DFT results

Q: What does r2SCAN+rVV10 give for triclinic C₁₁H₁₀N₂ in P1̄?
A: The incompressibility is 12 GPa.

Q: What does r2SCAN meta-GGA give for orthorhombic Y₃RhPt₂Zn₂In in Amm2?
A: The reflectivity at 450 nm is 49 %, the reflectivity at 550 nm is 42 %, the reflectivity at 633 nm is 53 % and the reflectivity at 650 nm is 55 %.

Task: estimate the r2SCAN+U result for CaMn2(P2O7)2 in P1.
Answer: manganese 3d occupation number per atom 4.9, barycentre of the filled part of the Mn 3d band referenced to the valence band edge Ev -3.55 eV, phosphorus 3p occupation number per atom 1.1, barycentre of the filled part of the P 3p band referenced to the valence band edge Ev -5.71 eV, oxygen 2p occupation number per atom 5.1 and barycentre of the filled part of the O 2p band referenced to the valence band edge Ev -3.35 eV

Q: What does r2SCAN+U give for monoclinic NaCr₂Cl₆ in C2/m?
A: The chromium 3d occupation number per atom is 4.5, the barycentre of the filled part of the Cr 3d band referenced to the valence band edge Ev is -3.46 eV, the chlorine 3p occupation number per atom is 5.5 and the barycentre of the filled part of the Cl 3p band referenced to the valence band edge Ev is -4.27 eV.

Q: What does r2SCAN meta-GGA give for SrAg3Au in I4mm?
A: The Sr 4d partial density of states at the Fermi level per eV per Sr atom is 0.60, the Ag 4d partial density of states at the Fermi level per eV per Ag atom is 0.051 and the Au 5d partial density of states at the Fermi level per eV per Au atom is 0.060.

Q: What does r2SCAN+U give for monoclinic NaCr₂MoF₈ in C2/m?
A: The effective mass of electrons is 2.90 m0.

Q: What does r2SCAN meta-GGA give for Eu3Zn2Sb3O14 in R-3m?
A: The electron DOS effective mass is 5.7 m0, the effective conduction band density of states (300 K) is 3.4e+20 per cm³, the energy of the next same-spin conduction band above the lowest conduction band is 0.02 eV, the E_CBM(opposite spin) − E_CBM is 2.33 eV, the mh is 3.8 m0 and the density of states effective mass of holes is 3.6 m0.

Q: What does r2SCAN meta-GGA give for hexagonal Mg₂Zr₃Rh₃ in P6₃/mcm?
A: The V/N is 18.1 A^3/atom.

Q: What does r2SCAN meta-GGA give for tetragonal VNi₆Pd in P4/mmm?
A: The interband part of Im ε(ω) at a photon energy of 0.5 eV is 90, the interband part of Im ε(ω) at a photon energy of 0.75 eV is 79, the interband part of Im ε(ω) at a photon energy of 1 eV is 82, the interband part of Im ε(ω) at a photon energy of 1.25 eV is 71, the interband part of Im ε(ω) at a photon energy of 1.5 eV is 57 and the interband part of Im ε(ω) at a photon energy of 2 eV is 32.

Q: What does r2SCAN meta-GGA give for orthorhombic MgRuB₄ in Pbam?
A: The interband part of Im ε(ω) at a photon energy of 0.5 eV is 11, the interband part of Im ε(ω) at a photon energy of 0.75 eV is 16, the interband part of Im ε(ω) at a photon energy of 1 eV is 12, the interband part of Im ε(ω) at a photon energy of 1.25 eV is 16, the interband part of Im ε(ω) at a photon energy of 1.5 eV is 17 and the interband part of Im ε(ω) at a photon energy of 2 eV is 15.

Q: What does r2SCAN meta-GGA give for LaY5Al4 in P4/mmm?
A: The bare intraband plasma frequency ħω_p is 2.81 eV, the lowest bare plasma energy over all polarisations is 2.03 eV, the energy of the lowest plasmon mode is 12.86 eV, the plasmonic figure of merit −ε′/ε″ at 633 nm is 0.12, the percentage of solar radiation absorbed by an opaque slab is 40 % and the visible light transmission (VLT) through a 10 nm film is 18 %.

Q: What does r2SCAN+rVV10 give for the 121Sb Mössbauer spectrum of ScSbTe3 in Pnma?
A: The antimony isomer shift referenced to InSb is -5.14 mm/s, the e²qQ for Sb is 4.94 mm/s, the Vzz at the Sb nucleus is -11.3 ×10²¹ V/m² and the Sb quadrupolar asymmetry parameter ηQ is 0.25.